Computed values

Calculations on tetragonal Fe5Ni4 in #139 with r2SCAN meta-GGA yield a mean on-site force constant Φ_ii of Fe of 163 N/m and a mean on-site force constant Φ_ii of Ni of 140 N/m.

Calculations on LaSeCl in Pnma with r²SCAN+rVV10 yield a mean on-site force constant Φ_ii of La of 106 N/m, a mean on-site force constant Φ_ii of Se of 80 N/m and a mean on-site force constant Φ_ii of Cl of 84 N/m.

Calculations on rhombohedral CoSnF6 in #148 with r²SCAN+U yield a mean on-site force constant Φ_ii of Co of 204 N/m, a mean on-site force constant Φ_ii of Sn of 559 N/m and a mean on-site force constant Φ_ii of F of 138 N/m.

With r2SCAN meta-GGA, we obtain for orthorhombic PbB4O7 (lead tetraborate) in #31 a mean on-site force constant Φ_ii of Pb of 101 N/m, a mean on-site force constant Φ_ii of B of 492 N/m and a mean on-site force constant Φ_ii of O of 409 N/m.

With r2SCAN meta-GGA, we obtain for orthorhombic CaPtSb in #62 a mean on-site force constant Φ_ii of Ca of 72 N/m, a mean on-site force constant Φ_ii of Pt of 91 N/m and a mean on-site force constant Φ_ii of Sb of 142 N/m.

Calculations on monoclinic Ca4GeN4 in #14 with r2SCAN meta-GGA yield a mean on-site force constant Φ_ii of Ca of 130 N/m, a mean on-site force constant Φ_ii of Ge of 376 N/m and a mean on-site force constant Φ_ii of N of 175 N/m.

Calculations on monoclinic Gd2WO6 in #13 with r2SCAN meta-GGA yield a mean on-site force constant Φ_ii of Gd of 218 N/m, a mean on-site force constant Φ_ii of W of 667 N/m and a mean on-site force constant Φ_ii of O of 216 N/m.

Calculations on Ca2W3O8 in Cm with r²SCAN+U yield a mean on-site force constant Φ_ii of Ca of 143 N/m, a mean on-site force constant Φ_ii of W of 600 N/m and a mean on-site force constant Φ_ii of O of 230 N/m.

Calculations on hexagonal BaSrAs2 in #189 with r²SCAN+rVV10 yield a mean on-site force constant Φ_ii of Ba of 73 N/m, a mean on-site force constant Φ_ii of Sr of 72 N/m and a mean on-site force constant Φ_ii of As of 85 N/m.

Calculations on tetragonal Pd5InP in #123 with r2SCAN meta-GGA yield a mean on-site force constant Φ_ii of Pd of 137 N/m, a mean on-site force constant Φ_ii of In of 117 N/m and a mean on-site force constant Φ_ii of P of 153 N/m.

Calculations on monoclinic AuCrS4 in #10 with r2SCAN meta-GGA yield a mean on-site force constant Φ_ii of Au of 239 N/m, a mean on-site force constant Φ_ii of Cr of 188 N/m and a mean on-site force constant Φ_ii of S of 156 N/m.

Calculations on trigonal ZnMn2O6 in #162 with r²SCAN+U yield a mean on-site force constant Φ_ii of Zn of 98 N/m, a mean on-site force constant Φ_ii of Mn of 298 N/m and a mean on-site force constant Φ_ii of O of 197 N/m.

Calculations on orthorhombic AgInSbSe4 in #74 with r²SCAN+rVV10 yield a mean on-site force constant Φ_ii of Ag of 56 N/m, a mean on-site force constant Φ_ii of In of 96 N/m, a mean on-site force constant Φ_ii of Sb of 109 N/m and a mean on-site force constant Φ_ii of Se of 93 N/m.

Calculations on Gd7O12 in R-3 with r2SCAN meta-GGA yield a mean on-site force constant Φ_ii of Gd of 170 N/m and a mean on-site force constant Φ_ii of O of 120 N/m.

With r2SCAN meta-GGA, we obtain for tetragonal NiGa5 in #140 a mean on-site force constant Φ_ii of Ni of 107 N/m and a mean on-site force constant Φ_ii of Ga of 83 N/m.

With r²SCAN+U, we obtain for monoclinic CeAsO4 (cerous arsenate) in #14 a mean on-site force constant Φ_ii of Ce of 162 N/m, a mean on-site force constant Φ_ii of As of 793 N/m and a mean on-site force constant Φ_ii of O of 251 N/m.

Calculations on orthorhombic SrMg2Pt in #63 with r2SCAN meta-GGA yield a mean on-site force constant Φ_ii of Sr of 55 N/m, a mean on-site force constant Φ_ii of Mg of 67 N/m and a mean on-site force constant Φ_ii of Pt of 76 N/m.

With r2SCAN meta-GGA, we obtain for tetragonal La2MgO2Se2 in #115 a mean on-site force constant Φ_ii of La of 189 N/m, a mean on-site force constant Φ_ii of Mg of 88 N/m, a mean on-site force constant Φ_ii of O of 143 N/m and a mean on-site force constant Φ_ii of Se of 79 N/m.

With r2SCAN meta-GGA, we obtain for cubic Lu2Sn2O7 (lutetium stannate) in #227 a mean on-site force constant Φ_ii of Lu of 166 N/m, a mean on-site force constant Φ_ii of Sn of 473 N/m and a mean on-site force constant Φ_ii of O of 217 N/m.

With r2SCAN meta-GGA, we obtain for monoclinic SnIrSe in #14 a mean on-site force constant Φ_ii of Sn of 168 N/m, a mean on-site force constant Φ_ii of Ir of 255 N/m and a mean on-site force constant Φ_ii of Se of 191 N/m.

With r2SCAN meta-GGA, we obtain for pyrochlore samarium zirconate a mean on-site force constant Φ_ii of Sm of 172 N/m, a mean on-site force constant Φ_ii of Zr of 341 N/m and a mean on-site force constant Φ_ii of O of 184 N/m.

Calculations on delta-FeAl3Si2 in #60 with r2SCAN meta-GGA yield a mean on-site force constant Φ_ii of Fe of 247 N/m, a mean on-site force constant Φ_ii of Al of 138 N/m and a mean on-site force constant Φ_ii of Si of 134 N/m.

With r²SCAN+rVV10, we obtain for monoclinic LaGaSe2 in #6 a mean on-site force constant Φ_ii of La of 123 N/m, a mean on-site force constant Φ_ii of Ga of 87 N/m and a mean on-site force constant Φ_ii of Se of 93 N/m.

With r²SCAN+U, we obtain for rhombohedral CaNi(CO3)2 in #148 a mean on-site force constant Φ_ii of Ca of 127 N/m, a mean on-site force constant Φ_ii of Ni of 191 N/m, a mean on-site force constant Φ_ii of C of 899 N/m and a mean on-site force constant Φ_ii of O of 405 N/m.